bare a-Al2O3 surface, Cl atom (bonded to Zr; 1.7 Å above the adsorbate-free surface's top heavy atom) of intact adsorbed ZrCl4, surface coverage 0.90 nm⁻² / HSE06 ΔSCF on r2SCAN+rVV10 geometries (remark: its lab check passed, but had no case like this; one small patch, and a learned potential made the glass; at best metastable, as a reacted form is lower) / E_B(Cl 2p3/2) (adsorbate-free surface E_vac = 0, calibrated to one experimental line) 204.71 eV
pristine TiN (100) facet, surface Ti atom (bonded to 5 N, and to Br of the adsorbate; 0.1 Å below the adsorbate-free surface's top heavy atom; one of 3 alike) beside reacted SiBr4 (split into Br3Si (on Ti) and Br (on Ti)), surface coverage 0.86 nm⁻² / RPBE ΔSCF on r2SCAN+rVV10 geometries (remark: its lab check passed, but had no case like this; its calibration, in a metal, may not carry over; other products may be lower) / Ti 2p3/2 BE (vs. E_F, one-point calibration to experiment) 454.94 eV
Si(110), with one F on each top Si atom, etch step F2(g) → F (on the site's neighbour Si) + F (on the site's own Si), with the surface's Si-Si parted (the first reaction of F2 near the Si-Si back bond of (*Si)(*SiF)2SiF), 1.25 nm² cell / transition-state theory on HSE06-D3(BJ)//r2SCAN+rVV10 (remark: r2SCAN+rVV10 missed its lab check on barriers; another bond may react more easily) / log10(r/s⁻¹) for barrier crossing per vacant site from the gas at 1 Torr and 25 °C -1.7 / log10(r/s⁻¹) for barrier crossing per vacant site from the gas at 1 Torr and 250 °C 0.6 / log10(r/s⁻¹) for barrier crossing per vacant site from the gas at 1 Torr and 600 °C 1.9
hexagonal BN, Be–H complex (Be(B)–H(i)), at the measured lattice, charge 0, atom: N with 1 H at 1.03 Å, 2 B at 1.48 Å and 1 Be at 1.65 Å, 1.0 Å from the defect / r2SCAN ΔSCF (remark: such values missed their lab check) / N 1s core-level shift relative to the perfect crystal 1.29 eV / initial-state term of ΔE_B(N 1s) (defective minus perfect crystal) 0.94 eV / final-state term of the N 1s CLS (referenced to the defect-free bulk) 0.35 eV
activated complex through which H2S oxidatively adds to Mo(CO)5 in the gas phase to yield MoH(SH)(CO)5, singlet reaction channel / ωB97X-D3(BJ) / length of the breaking S–H bond 1.99 Å / breaking-bond S-H MBO 0.21 / d(Mo–S) of the forming bond 2.54 Å / Mayer bond order of the developing molybdenum–sulfur bond 0.83 / d(Mo–H) of the forming bond 1.71 Å / Mayer bond order of the developing molybdenum–hydrogen bond 0.58
interstitial H near the interface of amorphous SiO2 on β-Ga2O3(010), 0.0 Å into the β-Ga2O3 from interface 2, bonded to 1 O at charge +1, bonded to 1 Ga at charge -1 / TASK (remark: one site in one model; shallow levels aren't counted) / favoured charge state q at E_F = E_VBM of β-Ga2O3 1 e / stable charge with the Fermi level at the CBM of β-Ga2O3 -1 e
clean Nb(110) surface after uptake of 3.3 Br atoms/nm², removal of one surface atom as Nb(g), 0.92 nm^2 surface supercell / r2SCAN+rVV10 (remark: not checked against measurements; an upper bound) / energy required for removal at the least strongly held site found, any ligands being taken from the surface 7.88 eV
AlH(CH3)2/Al3Ta(110) (Al termination, CH3O precoverage 8.6 nm⁻²), cell cross-section 1.4 nm^2 / RPBE//rev-vdW-DF2 (remark: the same calculation in rev-vdW-DF2 missed its lab check on clean surfaces; the surface itself rearranges; the layer rearranges into a higher form than its reference, and a lower one may exist; an adsorbed state may be short-lived; the layer has a lower arrangement that the search missed; it binds differently on the clean surface) / coverage-induced change in adsorption energy from the clean surface (positive if weaker) 1.54 eV
Si52N56H16 model of Si-rich a-SiN:H with 13% hydrogen content, reaction Si-N + HBr → Si-Br + H-N of one molecule with one Si-N bond, initial state with the molecule adjacent, representative 1.75 Å bond, attacked Si with 1 H + 3 N neighbours, leaving N with 3 Si neighbours at 108° and 133° to the bond / r2SCAN+rVV10 (remark: the glass is a bond-switching model) / Si(attacked)–N(leaving) distance 1.75 Å / Si(attacked)–Br(molecule) distance 3.42 Å / Br(molecule)–H(transferred) distance 1.44 Å / separation between the departing nitrogen and the hydrogen being transferred 2.63 Å
GaP (F-43m) with Sc on 3.12% of the Ga sites (7.7×10²⁰ cm⁻³), periodic array of neutral dopants, at the undoped r2SCAN lattice, no spin-orbit coupling / TASK on r2SCAN geometries (remark: not checked against measurements) / height of the L valley above the bottom of the conduction band in the pure host 0.232 eV / doping-induced change in the conduction valley offset E_L − E_c 0.160 eV / conduction band energy at the Γ point with respect to the CBM in the pristine host 0.797 eV / Γ-valley energy relative to the conduction band edge (doped minus undoped) 0.084 eV
non-crystalline In–Ga–Zn oxide with [In]:[Ga]:[Zn] = 2:3:1, Ga atom (bonded to 5 O; 3.66 Å from the defect) at interstitial H (charge -1; as H on metal; nearest metals Ga at 1.5 Å, Ga at 2.4 Å, Ga at 2.8 Å, Ga at 3.1 Å and Ga at 3.3 Å) / r2SCAN (remark: such values missed their lab check; a learned potential made the glass; usually not the lowest form at this charge; includes a lasting rearrangement of the glass) / ⁷¹Ga C_Q 13.4 MHz / EFG asymmetry parameter η 0.13
Al3Sc (Pm-3m), L12 structure, in tension along [221], other stresses relaxed / PBEsol / true axial stress σ_t under 1% tensile strain 1.79 GPa / true axial stress σ_t under 2.5% tensile strain 4.19 GPa / true axial stress σ_t under 5% tensile strain 7.37 GPa / true axial stress σ_t under 7.5% tensile strain 9.51 GPa / true axial stress σ_t under 10% tensile strain 10.4 GPa / true axial stress σ_t under 12.5% tensile strain 10.9 GPa
amorphous In2O3, O atom (bonded to 3 In; 3.35 Å from the defect) at interstitial H (charge +1; as a hydroxyl; nearest metals In at 2.5 Å, In at 2.6 Å, In at 2.6 Å, In at 3.0 Å and In at 3.4 Å) / LAK on r2SCAN geometries (remark: such values missed their lab check; a learned potential made the glass) / oxygen-17 quadrupolar coupling C_Q 5.56 MHz
Ni (Fm-3m), I hopping between interstitial positions, ferromagnetic, at rest I takes a site of Ni and pushes that atom out, at the highest saddle for diffusion in three dimensions, I next to 8 Ni, host Ni displaced off the lattice sites / RPBE / lower local-mode energy ħω_⊥ of iodine transverse to the path (frozen host) 23 meV / upper local-mode energy ħω_⊥ of iodine transverse to the path (frozen host) 24 meV
Ru (P63/mmc), solute W on the (0001) surface, unreconstructed, with the B step (close-packed, with a triangular microfacet), on the vicinal (01-19) surface with terraces 10.5 Å wide on average, between A and B steps in turn, one W per 8.1 Å of step, relative to W in place of a top-layer Ru atom in the terrace's middle / PBEsol (remark: not checked against measurements) / site energy of the solute embedded in the step edge in place of one ruthenium atom 0.17 eV / E_site (solute replacing top-layer Ru at the step foot) -0.28 eV / relative energy of the step-bound adatom configuration (additional Ru atom taken at the bulk energy per atom) 0.96 eV / E_site (solute adatom on the terrace, μ_Ru = E_bulk per atom) 1.96 eV
In/H/Ge(100)-(2×1) (single In adatom, one H per dimer atom) / r2SCAN+rVV10 (remark: this method missed its lab check on metal adatoms; may depend on the cell and k-mesh) / adatom adsorption energy E_ads (gas-phase atom as zero, negative if bound) -1.142 eV
Zr-substituted GaAs (F-43m, 1.56% Zr occupancy on the Ga site, 3.4×10²⁰ cm⁻³), regularly spaced neutral dopants, constrained to the pristine r2SCAN cell / r2SCAN (remark: the same calculation in HSE06 missed its lab check; dopant states pin the Fermi level, so the carrier count is an estimate) / relative change in optical effective mass due to spin-orbit coupling for the undoped host with rigid bands at the same electron density 0.0 %
amorphous Ga-Zn oxide (Ga:Zn = 1:2), O vacancy with one H 2.1 Å away (charge 0; as H on metal; the missing O was bonded to 1 Ga and 3 Zn; the metals nearest to the vacant site are Ga at 1.7 Å, Zn at 2.1 Å, Zn at 2.4 Å, Zn at 2.4 Å and Zn at 3.3 Å) / HSE06 (remark: not checked against measurements; a learned potential made the glass; it may ionize in a larger cell) / E(q) − [E(q+1) + E(q−1)]/2 (positive means charge state q is never stable) 0.28 eV
amorphous Ga-Zn oxide (Ga:Zn = 5:1), O atom (of a hydroxyl; neighbours Ga at 1.88 Å (which has 5 O), Ga at 2.09 Å (5 O); H at 0.990 Å; 0.99 Å from the defect) at interstitial H (charge -1; as a hydroxyl; nearest metals Zn at 2.3 Å, Ga at 2.3 Å, Ga at 2.4 Å, Ga at 2.7 Å and Ga at 3.0 Å) / LAK ΔSCF on r2SCAN geometries (remark: a learned potential made the glass; metals trap two of the electrons; includes a lasting rearrangement of the glass; without the cell's charged background, about 0.2 eV higher per unit of positive charge) / ΔBE(O 1s) relative to the O mean in the defect-free film 1.12 eV
zinc-blende GaAs (F-43m), S on As's site next to a vacancy of As, net spin 0 μB at charge +2 and 1 μB at charge +1 / HSE06 (remark: one charge is never the lowest (negative U); the pair isn't bound at some charges; one vibration describes it poorly; such values missed their lab check) / Huang–Rhys factor for lattice relaxation after the charge-state change +1 → +2, evaluated in charge state +2 50 / 1D effective phonon energy ħΩ, charge +2, +2/+1 CCD 12 meV / Huang–Rhys factor for lattice relaxation after the charge-state change +2 → +1, evaluated in charge state +1 34 / 1D effective phonon energy ħΩ, charge +1, +2/+1 CCD 15 meV
wurtzite GaN (P63mc), Mn on Ga's site next to Si on Ga's site, charge 0, spin 5/2, about Cs symmetry, nucleus: Ga with 4 N at 1.91 to 1.96 Å, 3.2 Å from the atom with the most spin, mean of 2 alike / HSE06 / ⁶⁹Ga quadrupole coupling constant -10.8 MHz / EFG asymmetry parameter η 0.32 / integrated spin magnetization in the atom's Voronoi volume 0.009 electrons / s-orbital spin population in the atom's PAW sphere 0.002 electrons / integrated p spin density inside the atomic PAW sphere 0.003 electrons / integrated d spin density inside the atomic PAW sphere 0.003 electrons
ordered Mg0.125Zn0.875Se (F-43m), H dopant on a Se site (HSe), ordered alloy, 16e site, 3 Zn + 1 Mg neighbours at a mean 2.47 Å / HSE06 / nearest-neighbour H–Zn distance, charge state +1 1.73 Å / off-center distance of the H dopant, charge state +1 0.72 Å / nearest-neighbour H–Zn distance, charge state -1 1.62 Å / off-center distance of the H dopant, charge state -1 1.30 Å
Pca2₁ HfO2 with Y on 12.5% and W on 6.25% of the cation sites, fully relaxed, one Hf26Y4W2O64 special quasirandom structure (SQS), single-domain, x_1 along the long axis and x_3 along P, with P referenced to fluorite / r2SCAN (remark: not checked against measurements) / 33 component of the piezoelectric stress tensor e -1.57 C m⁻² / 31 component of the piezoelectric stress tensor e -2.39 C m⁻² / 32 component of the piezoelectric stress tensor e -1.61 C m⁻² / 15 component of the piezoelectric stress tensor e -0.38 C m⁻² / 24 component of the piezoelectric stress tensor e 0.52 C m⁻²
the aqueous oxidation of the Si-Si bond of SiH(SiH3)F-SiH3 (a cluster model of silicon) by ClO⁻, 3 further explicit waters, etchant at 1 mol/L, multistep oxidation / ωB97M-V/SMD//B3LYP-D4 (remark: this method missed its lab check; only the oxidant's O transfer was searched, and its Cl transfer may be much faster) / contribution of the gas-phase electronic energy to Δ‡G at T = 25 °C 44.9 kJ mol⁻¹ / ΔΔG‡_solv (continuum model, 25 °C) -5.6 kJ mol⁻¹ / ΔZPE term of the free-energy barrier ΔG‡ at 25 °C -2.1 kJ mol⁻¹ / ΔH_therm contribution to ΔG‡(25 °C) -0.9 kJ mol⁻¹ / entropic contribution (−TΔS‡) to the Gibbs free energy of activation at 25 °C 2.2 kJ mol⁻¹
Ta(NMe2)5 adsorbed on hydroxylated hexagonal La2O3(0001), with 10.0 OH per nm², coverage 0.83 per nm², intact / HSE06-D3//r2SCAN+rVV10 (remark: not checked against measurements; one of several forms of this termination; the surface is metastable, as it has a lower form; a bond of the surface opens) / adsorption energy E_ads (negative = exothermic) -1.64 eV
molybdenum silicide (MoSi2) (I4/mmm), antisite mixing between the sublattices, chemical long-range order 0.50 (1 ordered, 0 random), started with aligned moments, no lattice vibrations, averaged over all directions, both spin channels combined as parallel resistors / PBEsol + Kubo-Greenwood (remark: not checked against measurements; the true value may be far higher, owing to localization; the host has few or slow carriers, so it may be off severalfold; run without spin, though such a defect may be magnetic; the lattice partly rebuilt itself on relaxing; a cell changed shape, which a film might not allow; relaxed without spin) / electrical resistivity in the T → 0 limit 283 uOhm cm
δ-ZnCl2(100), ligand transfer Cl* + Sn(acac)2 → acac* + SnCl(acac), which hands acac to a top Zn atom (originally bonded to 4 Cl), 1.82 nm² cell / HSE06-D3(BJ)//r2SCAN+rVV10 (remark: not checked against measurements; includes a rearrangement after desorption; the product has a lower form) / product desorption energy 0.08 eV
HCOOH* dissociating to HCO* + OH* on Mo(110) carrying 2.3 preadsorbed (Cp) per square nanometre, cell cross-section 1.75 nm^2 / harmonic transition-state theory on r2SCAN+rVV10//rev-vdW-DF2 (remark: the same calculation in rev-vdW-DF2 missed its lab check on clean surfaces' barriers) / lg(k_fwd/s⁻¹) at 200 °C 11.4 / lg(k_fwd/s⁻¹) at 300 °C 11.7 / lg(k_fwd/s⁻¹) at 400 °C 12.0 / base-10 logarithm of the per-site reverse rate constant in s⁻¹ at 300 °C and unit coverages -1.8
luzonite Ga0.75Al0.25As (P-43m), Cu dopant on an Al site (CuAl), ordered alloy / r2SCAN / nearest-neighbour Cu–As distance, charge state -1 2.38 Å / off-center distance of the Cu dopant, charge state -1 0.01 Å / nearest-neighbour Cu–As distance, charge state -2 2.35 Å / off-center distance of the Cu dopant, charge state -2 0.01 Å
bare m-HfO2(-111), band of the symmetric Mo-F stretch of F bonded to Mo (one mode per cell) at the reacting site after the step MoF6 → MoF5* + F*, supercell cross-section 1.3 nm² / rev-vdW-DF2 (remark: other bonds also changed, which the equation doesn't show; the product may have lower forms) / d_avg of the bonds involved in the stretching mode 1.856 Å
amorphous In-Ga-Zn oxide (In:Ga:Zn = 3:1:2), O atom (neighbours Zn at 2.05 Å (which has 4 O), In at 2.08 Å (5 O), In at 2.13 Å (5 O), Zn at 2.21 Å (4 O); 2.48 Å from the defect) at an O vacancy (charge +2; the missing O was bonded to 2 In and 1 Zn; nearest metals Zn at 2.2 Å, In at 2.3 Å, In at 2.4 Å, Zn at 2.7 Å and In at 3.0 Å) / r2SCAN with a full core hole (remark: such values missed their lab check; a learned potential made the glass; includes a lasting rearrangement of the glass) / O K-edge absorption onset shift relative to the same atom without the defect -0.08 eV / O K-edge XANES centroid shift (same atom, with defect minus without) -0.12 eV
reaction RuCl2(CO)3* → RuCl2(CO)2* + CO* on Ru/Si-terminated CsCl-type RuSi(110) precovered with 16.5 Ru per nm², cell cross-section 0.97 nm^2 / RPBE//rev-vdW-DF2 (remark: the surface itself rearranges; the program warned about an electronic state) / energy of the activated complex relative to the reactant in the gas phase -3.35 eV / change in transition-state energy from the clean surface, with both energies relative to the gas -2.53 eV